DFT results

Crystal; Symmetry; Case; Theory; Remark; Result
CaAuHg3; I4mm; -; HSE12s; -; lowest optical phonon frequency at Γ (imaginary shown as negative) 33.95 cm⁻¹
Na2TeSOF4; Cm; -; r²SCAN; -; "lowest optical phonon frequency at Γ (imaginary shown as negative) 40.01 cm⁻¹; relative permittivity εr (electronic contribution, averaged over directions) 2.484; n∞ (orientational average) 1.576"
intermetallic NbMo3; Immm; -; r²SCAN; -; "lowest optical phonon frequency at Γ (imaginary shown as negative) 176.2 cm⁻¹; electron-phonon coupling constant λ 0.276; electronic MFP λe (T = 300 K) 18.10 nm"
intermetallic Ta2CrCu; Fm-3m; -; MACE-MPA-0 (machine-learned potential); -; lowest optical phonon frequency at Γ (imaginary shown as negative) 155.6 cm⁻¹
barium arsenide BaAs3; C2/m; biaxially strained by -0.8% in the (001) plane; PET-OMAD-S (machine-learned potential); -; lowest optical phonon frequency at Γ (imaginary shown as negative) 35.18 cm⁻¹
intermetallic Ba2PtAu; Amm2; P = 3 GPa; HSE06; -; lowest optical phonon frequency at Γ (imaginary shown as negative) 54.76 cm⁻¹
intermetallic BaCdGa3; I-4m2; -; r²SCAN; -; lowest optical phonon frequency at Γ (imaginary shown as negative) 61.55 cm⁻¹
intermetallic WIr3; Pm-3m; -; MACE-MPA-0 (machine-learned potential); -; lowest optical phonon frequency at Γ (imaginary shown as negative) 106.1 cm⁻¹
Na2AgAsSe4; I-4; -; MACE-MPA-0 (machine-learned potential); -; lowest optical phonon frequency at Γ (imaginary shown as negative) 19.49 cm⁻¹
intermetallic MnGa; P2_13; -; PET-OMat-S (machine-learned potential); -; lowest optical phonon frequency at Γ (imaginary shown as negative) 86.90 cm⁻¹
ilmenite-type CaSnO3; -; -3% uniaxial strain parallel to [11-20]; GGA-PBEsol; -; lowest optical phonon frequency at Γ (imaginary shown as negative) 150.9 cm⁻¹
intermetallic FeRhAl2; P4/mmm; -; GGA-PBEsol; -; lowest optical phonon frequency at Γ (imaginary shown as negative) 177.8 cm⁻¹
HfTiSe2Te2; Pm; -; rVV10; -; lowest optical phonon frequency at Γ (imaginary shown as negative) 61.59 cm⁻¹
Ba4P2ClBr; P2/m; -; r²SCAN; -; "lowest optical phonon frequency at Γ (imaginary shown as negative) 52.82 cm⁻¹; relative permittivity εr (electronic contribution, averaged over directions) 5.006; n∞ (orientational average) 2.237"
rubidium potassium oxide RbKO2; C2/c; -; LDA; -; lowest optical phonon frequency at Γ (imaginary shown as negative) 72.02 cm⁻¹
BaSnF6; Cmme; -; GGA-PBEsol; -; lowest optical phonon frequency at Γ (imaginary shown as negative) 14.94 cm⁻¹
MgSiPBi; I2_12_12_1; -; r²SCAN; -; lowest optical phonon frequency at Γ (imaginary shown as negative) 69.50 cm⁻¹
Ge2Sn4SiC; Amm2; +0.8% uniaxial strain parallel to [100]; HSE06; -; lowest optical phonon frequency at Γ (imaginary shown as negative) 47.59 cm⁻¹
molybdenum chloride MoCl6; R-3; P = 8 GPa; LDA; -; lowest optical phonon frequency at Γ (imaginary shown as negative) 122.0 cm⁻¹
In5GaAsPSb4; Cm; uniaxially strained by +1% along [100], zero transverse strain; r²SCAN; -; lowest optical phonon frequency at Γ (imaginary shown as negative) 35.01 cm⁻¹
intermetallic TiTaMoRu; P4mm; -; SevenNet-l3i5 (machine-learned potential); -; lowest optical phonon frequency at Γ (imaginary shown as negative) 99.18 cm⁻¹
intermetallic HfSn2; Cmcm; biaxially strained by -0.75% in the (001) plane; r²SCAN; -; lowest optical phonon frequency at Γ (imaginary shown as negative) 60.67 cm⁻¹
TiNH; F-43m; -; GGA-PBEsol; -; lowest optical phonon frequency at Γ (imaginary shown as negative) -160.7 cm⁻¹
intermetallic PdIn2; R-3m; fixed AgIn2 cell; GGA-PBEsol; -; lowest optical phonon frequency at Γ (imaginary shown as negative) 48.28 cm⁻¹
TiAg2; P6/mmm; -; GGA-PBEsol; -; "lowest optical phonon frequency at Γ (imaginary shown as negative) 18.15 cm⁻¹; ρab (phonon-limited, 300 K) 34.31 μΩ cm; phonon-limited resistivity along the c axis at 300 K 21.23 μΩ cm; electron-phonon coupling constant λ 0.527; electronic MFP λe (T = 300 K) 3.996 nm"
MgCdSi2P4; I-4; -; PET-MAD-S 1.6 (machine-learned potential); -; "lowest optical phonon frequency at Γ (imaginary shown as negative) 94.03 cm⁻¹; lattice thermal conductivity at 300 K, averaged over x, y and z 12.77 W/mK; lattice contribution to the thermal conductivity normal to the c axis at 300 K 13.27 W/mK; lattice contribution to the c-axis thermal conductivity at 300 K 11.77 W/mK; direction-averaged lattice contribution to the thermal conductivity at 300 K with every element isotopically pure 13.11 W/mK"
intermetallic Y3Fe2Zn; P4/mmm; -; MACE-MPA-0 (machine-learned potential); doubtful: it relaxed to a cell whose proportions differ from the given one's by over 8%; lowest optical phonon frequency at Γ (imaginary shown as negative) 61.71 cm⁻¹
intermetallic Au2Nb3; I4/mmm; P = 3 GPa; PET-OMat-S (machine-learned potential); -; lowest optical phonon frequency at Γ (imaginary shown as negative) 77.96 cm⁻¹
CaGaAlSe2S2; P2_1; -; r²SCAN; -; "lowest optical phonon frequency at Γ (imaginary shown as negative) 33.31 cm⁻¹; relative permittivity εr (electronic contribution, averaged over directions) 5.010; n∞ (orientational average) 2.238"
ZnP2Te; R3m; -; rev-vdW-DF2; -; lowest optical phonon frequency at Γ (imaginary shown as negative) 86.75 cm⁻¹
zinc-blende HgSe; -; biaxially strained by -1% in the (110) plane; GGA-PBEsol; -; lowest optical phonon frequency at Γ (imaginary shown as negative) 125.8 cm⁻¹
strontium tin oxide SrSn3O4; P-62c; -; GGA-PBEsol; -; "lowest optical phonon frequency at Γ (imaginary shown as negative) -106.0 cm⁻¹; relative permittivity εr (electronic contribution, averaged over directions) 6.749; n∞ (orientational average) 2.598"